Computed values

When Ti substituting for Ta (site 1 of 2) in Ta4W5Mo (P4/mmm) (1 in 16) is calculated with r2SCAN+SOC, the density of states within about 0.4 eV of the Fermi energy is 0.632 states/eV per atom.
When the N_{B} defect (4-fold site) in MgB₄ (magnesium boride) (No. 62) (1 in 32) is calculated with r2SCAN meta-GGA (remark: doubtful: the result may have an error that comes from the set-up or the analysis), the average bond length at the dopant site (4 nearest neighbors) is 1.746 angstrom.
We ran DFT (PBEsol) on the (010) facet of CdZn₃S₄ (cadmium zinc sulfide) (No. 31) (13.4 Å film) and found that its ionization potential (IP) is 5.71 eV.
We ran r2SCAN+SOC on Sc₄Y₄As₄Bi₃Sb (No. 160) (remark: doubtful: it includes the strain energy of another functional's geometry) and found that its mixing enthalpy with respect to R3m ScYAsSb and R3m ScYAsBi is 0.603 meV atom⁻¹.
We ran SCAN+rVV10 on the (110) surface of RuPdP (F-43m) (9.8 Å film) and found that its work function φ is 4.82 eV.
We ran SevenNet-0 (machine-learned potential) on SrTeO₄(001) surface (No. 15) (4.1 Å film) and found that its γ_surf is 0.48 J/m².
When the V_{Ca} (q = 0) defect in Ca₂LaFeO₆ (calcium lanthanum iron oxide) (No. 148) (40-atom cell) is calculated with HSE06 hybrid DFT (remark: not the ground state), the calculated largest energy gap near the Fermi level is 1.000 eV, the calculated energy gap between occupied and unoccupied states is 0.601 eV, the total spin magnetic moment of the cell is 14 Bohr magnetons and the largest atomic spin magnetic moment is 2.892 Bohr magnetons.
We ran r2SCAN meta-GGA on RbCsHOCl(010) surface (No. 8) (10.8 Å film) and found that its slab thickness between the outermost nuclei is 9.108 angstrom and its closest atom–atom distance is 0.961 angstrom.
We ran vdW-DF-cx on a sheet of CdCl2 (R-3m) (3 layers) and found that its EA is 4.35 eV.
We ran r2SCAN meta-GGA on the Sn_{V} defect (site 1 of 2) in SrNb₂V₂O₁₁ (strontium niobium vanadium oxide) (No. 8) (1 in 4) and found that its ΔE_sub is 6.60 eV.
When the (11-20) surface of B2PSb (R3m) (5.2 Å film) is calculated with r2SCAN meta-GGA, the γ_surf is 1.27 J/m².
When a neutral S-on-Zr antisite (site 2 of 2) in ZrS2 (C2/m) (36-atom cell) is calculated with r2SCAN meta-GGA, the average nearest-neighbor outward relaxation at the defect site is -0.025 angstrom and the largest host-atom relaxation distance is 0.233 angstrom.
When the Oᵢ (q = 0) defect in Sc₆Sb₅Se (No. 12) (36-atom cell) is calculated with r2SCAN meta-GGA, the density of states within about 0.4 eV of the Fermi energy is 0.201 states/eV per atom.
We ran r2SCAN+D3(BJ) on a 2D form of GaCl (gallium chloride) (No. 12) (1 layer) and found that its ionization potential (IP) is 4.88 eV.
We ran HISS on Au₂Cu₈Ge (gold copper germanide) (No. 12) and found that its calculated band-gap energy is 0.00 eV.
We ran vdW-DF-cx on the (010) facet of SrRh₂Ga₂ intermetallic (No. 70) (5.2 Å film) (remark: doubtful: it includes the strain energy of another functional's geometry) and found that its γ_surf is 1.47 J/m².
When the Cl_{I} defect in AuI (gold iodide) (No. 67) (1 in 16) is calculated with r2SCAN+D3(BJ), the ΔE_sub is -0.12 eV.
When a neutral Sr interstitial in SrRhAs (P63/mmc) (24-atom cell) is calculated with SCAN, the density of states within about 0.4 eV of the Fermi energy is 0.614 states/eV per atom.
We ran PET-OMat-S (machine-learned potential) on the Pd_{Ta} defect in bcc Ta (1 in 32) and found that its ΔE_sub is -0.74 eV.
When MoCu₃RuNi₃ intermetallic (No. 25) is calculated with DFT (PBEsol), the density of states within about 0.4 eV of the Fermi energy is 1.144 states/eV per atom, the Hill shear modulus is 69.42 GPa, the Hill-averaged Young's modulus is 188.7 GPa, the highest zone-center phonon frequency of the computed cell is 300.4 1/cm, the mixing enthalpy with respect to Pmm2 MoRu₄Ni₃ and Pmm2 MoCu₄Ni₃ is 74.15 meV atom⁻¹ and the VRH Poisson's ratio is 0.359.
When the (100) surface of La5In3 (I4/mcm) (12.7 Å film) is calculated with HISS, the calculated band-gap energy is 0.00 eV.
We ran DFT (PBEsol) on the Zn_{Pd} (q = 0) defect (13-fold site) in Pd₅AgZn₄ intermetallic (No. 123) (40-atom cell) and found that its density of states within about 0.4 eV of the Fermi energy is 0.264 states/eV per atom.
We ran BEEF-vdW on PtSbAs(001) surface (No. 14) (9.4 Å film) (remark: doubtful: it includes the strain energy of another functional's geometry) and found that its γ_surf is 0.77 J/m².
We ran r2SCAN meta-GGA on the (100) surface of Zn2InAl2 (I4/mmm) (9.9 Å film) (remark: doubtful) and found that its density of states within about 0.2 eV of the Fermi energy is 0.373 states/eV per atom.
We ran r2SCAN+SOC on the Sn_{Pt} (q = 0) defect (site 2 of 4) in Zr₂Pt₉Sn intermetallic (No. 123) (24-atom cell, from the pure elements) (remark: doubtful: it includes the strain energy of another functional's geometry) and found that its energy of formation is 2.60 eV.
We ran LAK on the Cᵢ (q = 0) defect in RhCu₇ intermetallic (No. 225) (32-atom cell, Rh-rich) (remark: doubtful: it includes the strain energy of another functional's geometry) and found that its energy of formation is 2.27 eV.
When the (010) facet of NaO₃ (sodium oxide) (No. 44) (13.5 Å film) is calculated with HISS, the calculated band-gap energy is 0.00 eV.
When a neutral Sn vacancy (site 3 of 5) in Au2Cu4Sn5Bi (P3m1) (36-atom cell, from the pure elements) is calculated with HSE06 hybrid DFT (remark: doubtful: it includes the strain energy of another functional's geometry), the energy of formation is 1.19 eV.
We ran HSE06 hybrid DFT on Ni substituting for Pd in Pd2Cu3 (C2/m) (1 in 12) and found that its density of states within about 0.4 eV of the Fermi energy is 0.234 states/eV per atom.
When AlB2-type MgB₂ is calculated with HSE12, the density of states within about 0.4 eV of the Fermi energy is 0.177 states/eV per atom.
When Tl2MnBrCl5 (I4mm) is calculated with r2SCAN meta-GGA, the calculated band-gap energy is 0.94 eV.
We ran DFT-LDA on CrSeI (P21/m) (remark: doubtful: it includes the strain energy of another functional's geometry) and found that its ΔEf is -0.56 eV per atom.